PBEsol on rescaled r2SCAN geometries predicts that an excess fluorine atom in a-Ta4N5 (gas-phase F2 in equilibrium with the half-filled most stable site, ideal-gas approximation, mean over simulation cells) (remark: not checked against measurements; a most stable site has a host atom moved to another place, and a lower one may have been missed; a learned potential made the glass) has a log10 of the gas pressure in bar (25 °C) of -128.9, a log10 of the gas pressure in bar (100 °C) of -101.3 and a log10 of the gas pressure in bar (400 °C) of -52.4.

PBEsol on rescaled r2SCAN geometries gives an excess oxygen atom in a-Ta4N (mean over cells, most stable site half filled in equilibrium with ideal triplet O2 gas) (remark: not checked against measurements; a most stable site has a host atom moved to another place, and a lower one may have been missed; a learned potential made the glass) a log10 of the gas pressure in bar (25 °C) of -131.0, a log10 of the gas pressure in bar (100 °C) of -102.7 and a log10 of the gas pressure in bar (400 °C) of -52.8.

PBEsol on rescaled r2SCAN geometries predicts that an excess chlorine atom in a-Ta4N5 (gas-phase Cl2 in equilibrium with the half-filled most stable site, ideal-gas approximation, mean over simulation cells) (remark: not checked against measurements; a most stable site has a host atom moved to another place, and a lower one may have been missed; the glass itself settled at a site, which makes this unsure; a learned potential made the glass) has a log10 of the gas pressure in bar (25 °C) of -13.9, a log10 of the gas pressure in bar (100 °C) of -9.2 and a log10 of the gas pressure in bar (400 °C) of -0.9.

PBEsol on rescaled r2SCAN geometries predicts that an extra O atom in amorphous Ta50N32O18 (mean over cells, most stable site half filled in equilibrium with ideal triplet O2 gas) (remark: not checked against measurements; a learned potential made the glass) has a log10 of the gas pressure in bar (25 °C) of -130.1, a log10 of the gas pressure in bar (100 °C) of -102.0 and a log10 of the gas pressure in bar (400 °C) of -52.3.

PBEsol on rescaled r2SCAN geometries gives an extra N atom in amorphous Ta36Si14N50 (mean over cells, most stable site half filled in equilibrium with ideal N2 gas) (remark: not checked against measurements; the glass itself settled at a site, which makes this unsure; a cell of the glass isn't fully settled; a learned potential made the glass) a log10 of the gas pressure in bar (25 °C) of -47.3, a log10 of the gas pressure in bar (100 °C) of -35.9 and a log10 of the gas pressure in bar (400 °C) of -15.8.

RPBE on rescaled r2SCAN geometries predicts that an excess chlorine atom in a-Ru50Ta50 (gas-phase Cl2 in equilibrium with the half-filled most stable site, ideal-gas approximation, mean over simulation cells) (remark: not checked against measurements; a site's energy may be too low, if the glass itself settled; a learned potential made the glass) has a log10 of the gas pressure in bar (25 °C) of 49.7, a log10 of the gas pressure in bar (100 °C) of 41.6 and a log10 of the gas pressure in bar (400 °C) of 27.1.

PBEsol on rescaled r2SCAN geometries predicts that an excess oxygen atom in a-Ta36Si14N50 (mean over cells, most stable site half filled in equilibrium with ideal triplet O2 gas) (remark: not checked against measurements; the glass itself settled at a site, which makes this unsure; a cell of the glass isn't fully settled; a learned potential made the glass) has a log10 of the gas pressure in bar (25 °C) of -128.4, a log10 of the gas pressure in bar (100 °C) of -100.7 and a log10 of the gas pressure in bar (400 °C) of -51.6.

PBEsol on rescaled r2SCAN geometries gives an excess oxygen atom in a-Ru50Ta50 (mean over cells, most stable site half filled in equilibrium with ideal triplet O2 gas) (remark: not checked against measurements; a learned potential made the glass) a log10 of the gas pressure in bar (25 °C) of -102.0, a log10 of the gas pressure in bar (100 °C) of -79.6 and a log10 of the gas pressure in bar (400 °C) of -40.0.

PBEsol on rescaled r2SCAN geometries gives an excess oxygen atom in a-TiN (mean over cells, most stable site half filled in equilibrium with ideal triplet O2 gas) (remark: not checked against measurements; a most stable site has a host atom moved to another place, and a lower one may have been missed; a learned potential made the glass) a log10 of the gas pressure in bar (25 °C) of -148.7, a log10 of the gas pressure in bar (100 °C) of -116.9 and a log10 of the gas pressure in bar (400 °C) of -60.7.

RPBE on rescaled r2SCAN geometries predicts that an excess fluorine atom in a-WN (gas-phase F2 in equilibrium with the half-filled most stable site, ideal-gas approximation, mean over simulation cells) (remark: not checked against measurements; a cell of the glass isn't fully settled; a learned potential made the glass) has a log10 of the gas pressure in bar (25 °C) of -61.4, a log10 of the gas pressure in bar (100 °C) of -47.2 and a log10 of the gas pressure in bar (400 °C) of -22.3.